Calculated properties

1. Zn$_6$Ni$_7$Ge$_2$ in No. 227: DFT (r2SCAN) volume 12.2 Å³ per atom